DFT results

Q: What does r²SCAN give for CuInMo2O8 (C2/m)?
A: The mass density is 4.12 g/cm³, the E_compound − E_competing phases is 45 meV/atom and the E_coh is 5.16 eV per atom.

Q: What does r2SCAN+rVV10 give for a (0 1 0)-oriented surface of orthorhombic Mo2S4Se2Si (No. 35)?
A: The surface energy is 0.11 J m⁻².

Task: estimate the HSEsol result for triclinic Ag8AtIn8S7SbTe7 (No. 1).
Answer: calculated energy gap 0.80 eV

Q: What does r²SCAN give for trigonal BiInO6Te (No. 149)?
A: The bulk modulus K is 138 GPa.

Task: estimate the r2SCAN+rVV10 result for rhombohedral ordered Sn0.5Ge2.5As (No. 160).
Answer: heat of formation 0.01 eV per atom

Q: What does r2SCAN+rVV10 give for scheelite-type BiMo2NaO8 (No. 82)?
A: The calculated minimum direct band gap is 3.31 eV.

Task: estimate the r2SCAN+rVV10 result for trigonal AsCdSeY (No. 147).
Answer: mass density 5.65 g/cm³, E_compound − E_competing phases 64 meV/atom and E_coh 4.08 eV per atom

Q: What does r²SCAN give for a (1 1 0)-oriented surface of tetragonal Cs4O5Te (No. 79)?
A: The surface energy is 0.24 J m⁻².

Task: estimate the r²SCAN result for hexagonal indium tungsten nitride In2W6N9 (No. 189).
Answer: heat of formation -0.39 eV per atom

Q: What does r2SCAN, against HSE06's band edges give for substitutional B on the C site (B_{C}) in tetragonal BaCN2?
A: The E_A − E_V is 1.39 eV, the deepest defect transition level, from the nearer of the VBM and CBM is 1.39 eV, the acceptor-related photoluminescence band maximum ħω_max is 1.79 eV and the classical capture barrier is 1.24 eV.

Q: What does r²SCAN give for the (111) surface of Mg16Zn16OTe31 (Cmm2)?
A: The surface energy is 0.31 J m⁻².

Q: What does r2SCAN+rVV10 give for the (102) surface of CuMg2ScTe4 (I-4)?
A: The surface energy is 0.47 J m⁻².

Task: estimate the r2SCAN+U result for La3AcTi4O14 (R-3m).
Answer: G-modulus 92 GPa and modulus of elasticity 237 GPa

Task: estimate the RPBE result for a (1 0 3)-oriented surface of tetragonal intermetallic RhPt2 (No. 139).
Answer: O adsorption energy (RPBE) 0.79 eV, ΔE_OH* (RPBE) 0.45 eV and RPBE-calculated ΔE_ads(O) − ΔE_ads(OH) 0.34 eV

Task: estimate the r²SCAN result for the (011) surface of Ba5Ge4S3 (P21/m).
Answer: surface energy 0.40 J m⁻²

Task: estimate the r²SCAN result for triclinic Pt2SbTe3 (No. 2).
Answer: G-modulus 30 GPa and modulus of elasticity 74 GPa